Computed values

1. clean Si(100)-p(2×2) surface with asymmetric dimers, surface Si atom (bonded to 3 Si, and to O of the adsorbate; 0.4 Å below the adsorbate-free surface's top heavy atom) beside intact adsorbed HCOOH, 0.85 nm⁻² coverage: PBEsol ΔSCF on r²SCAN+rVV10 geometries (remark: at best metastable, as a reacted form is lower) Si 2p3/2 XPS binding energy referred to the vacuum level of the surface before adsorption and calibrated to a single measured peak 104.87 eV, Si 2p3/2 binding energy shift relative to the substrate peak 0.53 eV
2. a-SiO2 (4.1 OH/nm²), Si atom (in Cl3Si; bonded to 3 Cl, and to O of the surface) of the adsorbed product of the step O-H* + Si(nPr)Cl3 → O-SiCl3* + C3H8, 0.69 nm⁻² coverage: PBEsol ΔSCF on r²SCAN+rVV10 geometries (remark: its lab check passed, but had no case like this; one small patch, and a learned potential made the glass; the surface is metastable, as it has a lower form; the product may have lower forms) Si 2p3/2 XPS binding energy referred to the vacuum level of the surface before adsorption and calibrated to a single measured peak 109.33 eV, Si 2p3/2 binding energy shift relative to the substrate peak 0.74 eV